First-principles data

Q: What does r²SCAN ΔSCF give for a Mg dopant on an In site neighboring a Si dopant on an In site in InP (charge 0, atom: Si with 4 P at 2.27 to 2.30 Å, part of the defect) (remark: such values missed their lab check; one k-point can split like atoms by about 0.3 eV; the frozen core may make Si's shifts 10 to 20% too large)?
A: The Si 2p core-level shift with respect to Si_In in the +1 charge state is -0.28 eV, the initial-state contribution to the Si 2p core-level shift relative to substitutional Si on the In site in charge state +1 is -0.29 eV and the final-state screening term in ΔE$_B$(Si 2p) relative to Si_In(q = +1) is 0.01 eV.

Task: estimate the harmonic transition-state theory on rev-vdW-DF2 result for the surface reaction SiH$_2$I$_2$* → SiHI$_2$* + H* over IrSi(011), Si-terminated, axes b < a < c, with a preadsorbed Ir density of 19.1 per nm² (1.57 nm² cell) (remark: this method missed its lab check on clean surfaces' barriers; the surface itself rearranges; an adsorbed state may be short-lived; the saddle has no imaginary mode on a rigid slab).
Answer: log10 of the reverse reaction rate per site in s⁻¹ at unit coverages and 300 °C -6.0

Task: estimate the r2SCAN meta-GGA result for a Ge dangling bond (backed by two Si and one Ge) near the interface of SiO2 on relaxed Si0.5Ge0.5(001) (0.9 Å into the Si0.5Ge0.5 from interface 1, total charge 0, reaction: Ge• + HCl → Ge-Cl + H) (remark: one path at one site in one model; the released atom ends up bonded, not free; an end point may not be fully relaxed; more than one step, with one saddle converged; the path dips below its start; the path dips below its end; the products have a lower arrangement; only H's modes are counted; not checked against measurements).
Answer: zero-point energy contribution to the forward reaction barrier for hydrogen (¹H) -0.101 eV, zero-point energy correction to the forward activation energy, with deuterium -0.072 eV, ΔZPE‡_rev (H) -0.044 eV, ΔE$_{ZPE}$,rev (D) -0.031 eV, ZPE(final state) − ZPE(initial state), H isotope -0.058 eV and ΔZPE of reaction for D -0.041 eV

Q: What does DFT (PBEsol) give for a single Au adatom on Cu(100) with both in-plane lattice constants reduced by 1.5% (remark: the same calculation in r2SCAN+rVV10 missed its lab check on metal adatoms)?
A: The adatom adsorption energy E$_{ads}$ (gas-phase atom as zero, negative if bound) is -3.656 eV.

Task: estimate the optB88-vdW//rev-vdW-DF2 result for SiH$_4$(ads) → SiH$_3$(ads) + H(ads) on Mo(321) at a F precoverage of 10.8 nm⁻² (1.11 nm² cell) (remark: not checked against measurements; the layer rearranges into a higher form than its reference, and a lower one may exist; an adsorbed state may be short-lived; it may split as it lands).
Answer: reaction energy with each species adsorbed separately -0.30 eV

Task: estimate the PBEsol on rescaled r²SCAN geometries result for a free-standing 0.67 nm thick (100) film of NbP in I41md (4 atomic layers, with 2.6 Cl atoms/nm² adsorbed in an ordered layer on the top face) (remark: this method missed its lab check on elements' work functions).
Answer: electron work function W, mean of the top and bottom sides 4.61 eV

Q: What does rev-vdW-DF2 give for the band of the symmetric C-H stretch of CH3 bonded to three Ru (3 modes per cell) at the reacting site after the step AlMe2* → AlMe* + Me* (earlier: AlMe3 monomer dissociates at its bond to Me) on bare Ru(0001) (1.0 nm² cell) (remark: such values missed their lab check in r2SCAN+rVV10; one Me had left the Al atom beforehand, which the equation doesn't show; the product may have lower forms)?
A: The intensity-weighted ⟨ν̃_harm⟩ is 2692 1/cm.

Task: estimate the r²SCAN ΔSCF on r²SCAN+rVV10 geometries result for a C atom (in C6H18N3Zr; bonded to 2 H, N and C; one of 2 alike) of the adsorbed product of the step N-Zr(NEtMe)3* + NH3 → N-Zr(NH2)(NEtMe)2* + HNEtMe (earlier: Zr(NEtMe)4 binds at N-H and loses NEtMe as HNEtMe) on β-Si$_3$N$_4$(0001) (6.0 NH$_2$/nm², 6.0 NH/nm²) (coverage 0.67 per nm²) (remark: its lab check passed, but had no case like this; the product may have lower forms).
Answer: C 1s BE (vs. E$_{vac}$ of the adsorbate-free surface, one-point calibration to experiment) 289.24 eV

Task: estimate the DD-PBE0 on HSE06 geometries result for an Ag dopant on a Ga site in GaN (charge 0, spin 1, about Cs symmetry, nucleus: Ag with 4 N at 2.13 to 2.18 Å, part of the defect, 2.18 Å from the atom with the most spin) (remark: transition-metal guests' couplings missed their lab check; the orbital term is left out, and may be large).
Answer: (A$_∥$ − A$_{iso}$)/2 for ¹⁰⁷Ag -6.16 MHz

Task: estimate the PBEsol on HSE06 geometries result for a Ga dopant on an Al site neighboring a N interstitial in AlN (charge +1, spin 1, about Cs symmetry, nucleus: Al with 4 N at 1.86 to 1.90 Å, 5.28 Å from the atom with the most spin, mean of 2 alike).
Answer: aluminum-27 nuclear quadrupole coupling eQV_zz/h -2.63 MHz and Voronoi atomic spin population ρ 0.005 electrons

Q: What does HSE06 hybrid DFT give for an N DB with two Si back bonds near the Si$_3$N$_4$/GaN interfaces on the polar faces (2.7 Å into the amorphous Si3N4 from interface 1, the Ga face, (0001), of GaN against Si3N4, total charge 0, reaction: N-H + H′2 → N-H′ + HH′) (remark: one path at one site in one model; only one step of a longer route, starting from an intermediate; not checked against measurements)?
A: The ΔE$_{IS}$ relative to a lone neutral passivated DB and H$_2$ gas is 0.89 eV.

Q: What does r²SCAN+rVV10 give for perovskite BaZrO$_3$ with 2 substitutional N_O and 1 V_O in 8 formula units (lowest arrangement found, stress-free, space group Pm) (remark: not checked against measurements)?
A: The fractional contribution of nitrogen to the conduction band edge is 0.10.

Q: What does r2SCAN meta-GGA give for an In atom (bonded to 6 O; to 5 O without the defect; 3.18 Å from the defect) at interstitial H (charge -1; as a hydroxyl; nearest metals In at 2.6 Å, In at 2.7 Å, In at 3.2 Å, In at 3.2 Å and In at 3.4 Å) in amorphous InZnO_x (In/Zn = 1/1) (remark: such values missed their lab check, which had only other elements; a learned potential made the glass; it may ionize in a larger cell; metals trap two of the electrons, and in HSE06 such forms are almost never as stable as charge +1; the sign means little, as η is near 1)?
A: The ¹¹⁵In NMR quadrupolar coupling parameter C_Q is -299 MHz and the quadrupolar asymmetry is 0.92.

Task: estimate the r²SCAN with a full core hole result for an O atom (neighbours In at 2.07 Å (which has 5 O), In at 2.23 Å (6 O), In at 2.27 Å (6 O), In at 2.39 Å (5 O); 2.26 Å from the defect) at an O vacancy (charge +2; the missing O was bonded to 3 In and 1 Ga; nearest metals In at 2.2 Å, In at 2.3 Å, Ga at 2.4 Å, In at 2.5 Å and In at 3.3 Å) in a-In–Ga–Zn–O with cation ratio In:Ga:Zn = 2:1:1 (1 eV broadening, energy scale calibrated to ZnO's measured peak) (remark: such values missed their lab check; a learned potential made the glass).
Answer: onset energy of the oxygen K-edge NEXAFS spectrum at the 0.25 Mb level 531.26 eV, O K-edge XAS centroid (528–548 eV) 538.17 eV, location of the 1st of 2 maxima in the O K-edge absorption cross-section 532.8 eV and energy position of oxygen K-edge XANES peak 2 of 2 540.7 eV

Task: estimate the r2SCAN meta-GGA result for Ta diffusion by exchange with a vacancy in hexagonal NbB$_2$ in P6/mmm (on Nb's site, paired with a vacancy of Nb) (remark: this method missed its lab check; the ideal crystal is unstable in this method).
Answer: E$_a$ for diffusion at constant c$_v$ 6.17 eV

Task: estimate the r²SCAN-D4/SMD//B3LYP-D4 result for the aqueous cleavage of the Ge-F bond of Ge(OH)$_3$-F by HF with H$_3$O⁺ (3 further explicit waters, etchant at 1 mol/L, its parts already together, associative path) (remark: this method missed its lab check).
Answer: Gibbs energy change ΔG for forming the prereaction complex from the separated reactants at 25 °C 17.1 kJ mol⁻¹, Gibbs energy of activation for TS1 measured from the separated reactants (Ge-F formation and H transfer, 25 °C) 32.0 kJ mol⁻¹, ΔG of the adduct intermediate with respect to the separate reactants at 25 °C 2.4 kJ mol⁻¹, ΔG(TS2, Ge–F cleavage + H transfer) vs. separated reactants at 25 °C 28.3 kJ mol⁻¹ and relative free energy of the product complex (PC) at 25 °C, with the sum of the isolated reactants set to zero 18.6 kJ mol⁻¹

Q: What does r2SCAN meta-GGA give for mode I cleavage on (110) in cubic HfC in Fm$\bar{3}$m (cut between atomic planes 1.64 Å apart, with Hf and C outermost on both sides)?
A: The cohesive stress at a rigid separation of 1.4 Å is 31.8 GPa, the cohesive stress at a rigid separation of 1.9 Å is 19.1 GPa, the cohesive stress at a rigid separation of 2.6 Å is 8.41 GPa and the cohesive stress at a rigid separation of 3.6 Å is 2.48 GPa.

Q: What does PBEsol on r²SCAN+rVV10 geometries give for a shorted capacitor of wurtzite Al0.67Sc0.33N (0001) between Ti-ended TiN(111) electrodes (8 cation planes thick, ordered alloy with zigzag chains of the rarer cation, rock-salt TiN strained to fit the film, abrupt single-domain model, polarized from bottom to top, with one added H atom in the bottom electrode, one per 55 Å², neutral cell) (remark: not checked against measurements; the electrode is strained by up to 5.6%)?
A: The formation energy of the added H, relative to H$_2$ at 0 K, uncorrected is 2.45 eV.

Task: estimate the harmonic transition-state theory on rev-vdW-DF2 result for the reaction Ti(N(CH3)2)2Cl2* → Ti(CH3NCH2)(N(CH3)2)Cl2* + H* on Si-terminated C54-TiSi2(111) precovered with 8.8 Si per nm² (1.36 nm² cell) (remark: this method missed its lab check on clean surfaces' barriers; may be too fast, as any rise to the separated fragments isn't counted).
Answer: log₁₀ of the forward rate constant k$_f$ (s⁻¹) at 200 °C 5.0, log₁₀ of the forward rate constant k$_f$ (s⁻¹) at 300 °C 6.5, log₁₀ of the forward rate constant k$_f$ (s⁻¹) at 400 °C 7.6 and log10 of the reaction probability per incident gas molecule at 300 °C -5.8

Q: What does harmonic transition-state theory on rev-vdW-DF2 give for the reaction Ti(CH$_3$)Cl$_3$* → Ti(CH$_2$)Cl$_3$* + H* on Al-terminated Al$_3$Ti(110) precovered with 7.1 CH$_3$ per nm² (1.4 nm² cell) (remark: this method missed its lab check on clean surfaces' barriers; an adsorbed state may be short-lived; the layer has a lower arrangement that the search missed; the layer rearranges into a higher form than its reference, and a lower one may exist; the search may have missed a lower arrangement of the layer; the layer is metastable; a lower path may have been missed; may be too fast, as any rise to the separated fragments isn't counted)?
A: The log₁₀ of the forward rate constant k$_f$ (s⁻¹) at 200 °C is -7.2, the log₁₀ of the forward rate constant k$_f$ (s⁻¹) at 300 °C is -3.9 and the log₁₀ of the forward rate constant k$_f$ (s⁻¹) at 400 °C is -1.5.

Q: What does r²SCAN+rVV10 give for a shorted capacitor of wurtzite Al0.67Sc0.33N (0001) on Ti-ended TiN(111) and under W(110) (8 cation planes thick, ordered alloy with zigzag chains of the rarer cation, rock-salt TiN and bcc W strained to fit the film, abrupt single-domain model, polarized away from the top interface, planes counted from the interface that the polarization points away from) (remark: not checked against measurements; the bottom electrode is strained by up to 5.6%)?
A: The mean net Bader charge on the cations of cation layer 7 is 2.22 e and the mean net Bader charge on the cations of cation layer 8 is 1.74 e.

Q: What does r²SCAN+rVV10 give for In_3 on bare Si(100)-p(2×2) with tilted (buckled) dimers (lowest heaped or upright form)?
A: The min. d(In–In), intracluster is 2.91 Å, the nearest-neighbour distance to surface Si is 2.66 Å, the Q$_{Bader}$ of the cluster is 0.71 e, the sum of the Hirshfeld spin moments of the cluster atoms is 0.0 μB and the cluster–substrate binding energy excluding the relaxation of the detached cluster (positive = bound) is 4.53 eV.

Q: What does r²SCAN+rVV10 give for the reaction Ge-Ge + CH3OH → Ge-OCH3 + H-Ge of one molecule with one Ge-Ge bond in non-crystalline GeSe (at one 2.55 Å bond picked for a low transition state, with the attacked Ge bonded to 1 Se and 3 Ge, and the leaving Ge to 3 Se and 1 Ge at angles of 110°, 110° and 127° to the bond, with the molecule beside it, before it reacts) (remark: a learned potential made the glass; other bonds change too)?
A: The atoms-in-molecules (AIM) charge on the Ge undergoing attack is 0.28 e, the Bader charge of the leaving germanium is 0.87 e, the QTAIM charge of the molecule's O atom is -1.22 e and the Bader charge on the transferred H atom is 0.60 e.

Q: What does HSE06 on r²SCAN geometries give for a Ga atom (bonded to 4 O; 3.10 Å from the defect) at interstitial H (charge -1; as H on metal; nearest metals Zn at 1.5 Å, Zn at 2.0 Å, Zn at 2.7 Å, Zn at 2.8 Å and Zn at 3.0 Å) in amorphous GaZnO_x (Ga/Zn = 1/5) (remark: such values missed their lab check; a learned potential made the glass; usually not the lowest form at this charge)?
A: The C_Q (e²qQ/h) of ⁷¹Ga is 6.9 MHz.

Q: What does PBEsol on r²SCAN geometries give for a single interstitial Ni atom in a-MgSiO$_3$ (Fermi level at mid-gap) (remark: not checked against measurements; a learned potential made the glass)?
A: The preferred charge state is 1 e.

Task: estimate the DD-r²SCAN result for interstitial Ni in α-Al2O3 in R-3c (net spin 0 μB at charge 0 and 1 μB at charge -1) (remark: one charge is never the lowest (negative U)).
Answer: configuration coordinate displacement ΔQ for the 0/-1 transition 4.18 amu^½ Å and largest shift in atomic position between the relaxed 0 and -1 charge states 0.55 Å

Task: estimate the DD-PBE0 on HSE06 geometries result for a Mg dopant on a Si site neighboring a Sn dopant on a Si site in quartz (SiO$_2$) in P3$_2$21 (charge -1, spin 1/2, about C1 symmetry, nucleus: O with 1 Sn at 1.93 Å and 1 Mg at 2.01 Å, with the most spin) (remark: HSE06, which gave the structure, may spread the hole too far).
Answer: ¹⁷O hyperfine coupling (A$_{xx}$ + A$_{yy}$ + A$_{zz}$)/3 -69.7 MHz, axial component of the ¹⁷O hyperfine tensor, (A∥ − A$_{iso}$)/2 -111 MHz, ¹⁷O C$_Q$ 10.9 MHz and Voronoi atomic spin population ρ 0.736 electrons

Q: What does rev-vdW-DF2 give for solid Fe(C16H23Si)2 (C16H23Si has SMILES CC(C)(C)c1c[c-]([Si](C)(C)C)c2ccccc12) (molecular crystal, space group P21/c, 4 formula units per primitive cell, an ordered model of a disordered crystal) (remark: this method missed its lab check on differences between like compounds; this functional's sublimation energies depend on the pseudopotentials)?
A: The static energy of sublimation ΔE$_{sub}$, phonons and molecular vibrations excluded is 155.7 kJ mol⁻¹, the heat of sublimation at 298 K (approximated as static energy − 2RT) is 150.8 kJ mol⁻¹, the cohesive energy of the crystal relative to unrelaxed molecules is 164.3 kJ mol⁻¹ and the intramolecular energy change on going from the crystal conformation to the relaxed gas-phase conformation is -8.6 kJ mol⁻¹.

Task: estimate the HSE06 on r²SCAN geometries result for an O atom (bonded to 4 In; 3.30 Å from the defect) at an O vacancy (charge +2; the missing O was bonded to 3 In and 2 Zn; nearest metals In at 2.3 Å, Zn at 2.5 Å, In at 2.5 Å, Zn at 2.5 Å and In at 2.6 Å) in a-In–Ga–Zn–O with cation ratio In:Ga:Zn = 4:1:1 (remark: such values missed their lab check; a learned potential made the glass; includes a lasting rearrangement of the glass).
Answer: ¹⁷O quadrupole coupling constant (C_Q) -2.26 MHz

Task: estimate the G0W0@ωB97X-D3(BJ)//ωB97X-D3(BJ) result for gaseous TaHCl (name: chlorohydridotantalum) (remark: not checked against measurements; a ground state's spin is unsure).
Answer: binding energy of occupied level 1, counted from the highest, with levels of like energy grouped 7.7 eV, binding energy of occupied level 2, counted from the highest, with levels of like energy grouped 8.6 eV, binding energy of occupied level 3, counted from the highest, with levels of like energy grouped 10.9 eV, binding energy of occupied level 4, counted from the highest, with levels of like energy grouped 11.1 eV, binding energy of occupied level 5, counted from the highest, with levels of like energy grouped 12.3 eV and binding energy of occupied level 6, counted from the highest, with levels of like energy grouped 13.5 eV

Q: What does ωB97M-V/SMD//B3LYP-D4 give for the first transition state in the aqueous cleavage of the Si-C bond of Si(OH)2F-CH3 (a cluster model of a low-k organosilicate) by water (helped by NH3) (3 further explicit waters, etchant at 1 mol/L, associative path; at this point: Si-O forms and H transfer)?
A: The Si–C(leaving group) Wiberg bond index is 0.76, the IAO partial charge of the central Si is 1.82 e, the q$_{IAO}$(leaving C) is -0.93 e and the WBI(Si–O, forming) is 0.37.

Task: estimate the r2SCAN meta-GGA result for Ca-substituted InSb (F-43m, 3.12% Ca occupancy on the In site, 4.5×10²⁰ cm⁻³) (periodic array of neutral dopants, at the undoped r2SCAN+rVV10 lattice, no spin-orbit coupling) (remark: the same calculation in HSE06 missed its lab check).
Answer: computed hole-induced band gap change in the pristine host (jellium model, equal carrier density) 0.004 eV, optical gap widening in a charged cell of the undoped host with as many holes and a uniform negative background 0.407 eV, m*$_{opt}$ (undoped host + jellium, same hole concentration) 0.377 m0 and unscreened plasma energy of the pristine host with as many holes and a uniform compensating background charge 1.28 eV